DFT results

At the SevenNet-0 (machine-learned potential) level, the neutral Sb_Ca defect in tetragonal Ca4InSb (P4/mmm) (24-atom supercell, referenced to the pure elements) shows an energy of formation of 0.08 eV.
At the BEEF-vdW level, a neutral Ge vacancy (site 1 of 6) in Sn5Ge6Si5 (P3m1) (64-atom cell) shows an electronic density of states near the Fermi level (within about 0.4 eV) of 0.155 states/eV per atom.
According to GGA-PBEsol, Ca2AuNi3Ge4 (P-4m2) has an electronic density of states near the Fermi level (within about 0.4 eV) of 0.516 states/eV per atom.
At the PBEsol+SOC level, the Ga_Co defect in rhombohedral CoPtF6 (R-3) (1-in-4 replacement) shows a total magnetization of the cell of 8.034 Bohr magnetons, a maximum spin magnetic moment on a single atom of 2.629 Bohr magnetons and a largest single-atom μ_orb (magnitude) of 0.093 Bohr magnetons.
At the r²SCAN level, cubic Sr2MgZn (Fm-3m) shows a cell volume per atom of 33.1 Å^3/atom.
According to r²SCAN+SOC, the (001) face of orthorhombic ScGe (Pnma) (10.8 Å thick film) has an E_vac − EF of 3.77 eV.
At the r²SCAN+rVV10 level, the (100) surface of Fe4Co5 (I4/mmm) (8.4 Å film) shows a surface energy of 3.07 J m⁻².
At the GGA-PBEsol level, the (10-10) face of hexagonal TiPt2Ga (P6_3/mmc) (3.6 Å thick film) shows an E_vac − EF of 4.48 eV.